DFT results

Calculations on ordered Ba0.5Sr3.5CoFe3O12 in Amm2, no. 38 with HSE yield a calculated band gap in one spin channel of 1.24 eV. Calculations on Na2TlCdF8 in Pmmm, no. 47 with HSE yield a calculated band gap in one spin channel of 5.02 eV. Calculations on SrCa7Mn5Ti3O23 in P1, no. 1 with HSE yield a calculated band gap in one spin channel of 3.78 eV. Calculations on CuRuO3 in Im-3 with HSE yield a calculated band gap in one spin channel of 2.69 eV.